Computed values

Q: What does DFT (PBEsol) give for Cd2S3SeZn2 (Pm) (remark: doubtful)?
A: The εs is 10.0.

Q: What does revPBE+D3 give for Be2CdSe2Te2Zn (Cm)?
A: The formation energy is -0.39 eV per atom.

Q: What does PET-OMAD-S (machine-learned potential) give for the (111) surface of vacancy-ordered double perovskite Rb2SnBr6 (Fm-3m) (19.1 Å film)?
A: The E_surf is 0.04 J m⁻².

Task: estimate the DFT (LDA) result for a Br_Cl center (next to 1 Mg and 2 Zn) in a sheet of Cl6Mg2Zn (1 in 18).
Answer: ionization energy 7.90 eV

Task: estimate the HSE06@PBE result for the (11-20) surface of Cs3HBr2 (P-6m2) (7.3 Å film).
Answer: ionization energy 4.19 eV

Q: What does DFT (PBEsol) give for AlBi2HfTl (P-4m2)?
A: The N(E) within ~0.4 eV of EF is 0.641 states/eV per atom.

Task: estimate the DFT (LDA) result for As2Cd (I4122).
Answer: formation energy -0.03 eV per atom
As measured, As2Cd (I4122) has a formation enthalpy of -17.5 kJ/mol (tetragonal, 298 K).

Task: estimate the DFT (PBEsol) result for AlAsGa2Sb2 (P3m1).
Answer: polycrystalline shear modulus in the Voigt-Reuss-Hill approximation 31.15 GPa, Young's modulus E in the Hill approximation 78.91 GPa, single-crystal elastic constant C11 101.0 GPa, single-crystal elastic constant C12 36.38 GPa, single-crystal elastic constant C13 29.94 GPa and single-crystal elastic constant C33 112.2 GPa

Task: estimate the DFT (PBEsol) result for a neutral V_Ga center (next to 1 N) in Al2Ga2N3Sb (Pm) (32-atom cell).
Answer: N(E) within ~0.4 eV of EF 0.193 states/eV per atom

Task: estimate the DFT (PBEsol) result for Ga3PtY(100) surface (I-4m2) (8.1 Å film).
Answer: nearest-neighbor distance averaged over all atoms 2.610 Å, geometric slab thickness excluding atomic radii 6.947 Å and smallest interatomic separation 2.453 Å

Task: estimate the DFT (PBEsol) result for Al4CoCu2Ir (P4mm).
Answer: N(E) within ~0.4 eV of EF 0.309 states/eV per atom, degree of spin polarisation around EF 0.73 % and largest local spin magnetic moment μ_spin 0.469 Bohr magnetons

Q: What does revTPSS give for a neutral V_Nb center (site 2 of 2) in MoNb2Se8W (Pmm2) (24-atom cell, from the pure elements) (remark: doubtful: it includes the strain energy of another functional's geometry)?
A: The defect formation enthalpy ΔHf is 4.43 eV.

Q: What does PBEsol+D3(BJ) give for an Al_Cu center (site 1 of 5) in Cu5MgS6 (Cm) (10% Al)?
A: The N(E) within ~0.4 eV of EF is 0.682 states/eV per atom.

Task: estimate the DFT (PBEsol) result for a neutral Ga vacancy (site 1 of 2) in a sheet of GeGa2Te4 (28-atom cell, from the pure elements).
Answer: defect formation enthalpy ΔHf 1.48 eV

Task: estimate the r2SCAN+D3(BJ) result for Bi3SbTe6 (Pm).
Answer: harmonic average of the effective mass of holes over crystal directions 0.155 m0

Task: estimate the WC result for NiRu(11-20) surface (R-3m) (7.9 Å film).
Answer: E_surf 3.13 J m⁻²